Simulation summary

compound & system & theory & remark & result \\
\hline
tetragonal perovskite barium titanate & boron dopant on a titanium site & DD-RSH-CAM & the perfect host is probably unstable at 0 K; this charge state isn't settled & distance from the B atom to its nearest neighbour, O (charge +3) 1.41 Å; displacement of the B atom from the lattice site (charge +3) 1.09 Å; distance from the B atom to its nearest neighbour, O (charge +2) 1.42 Å; displacement of the B atom from the lattice site (charge +2) 0.88 Å; distance from the B atom to its nearest neighbour, O (charge -1) 1.37 Å; displacement of the B atom from the lattice site (charge -1) 0.99 Å \\
wurtzite GaN containing 33.3 at.% dysprosium relative to total cations & stress-free, one quasi-random Ga32Dy16N48 cell & HSE & not checked against measurements & longitudinal sound speed along c at open circuit 5.85 km/s \\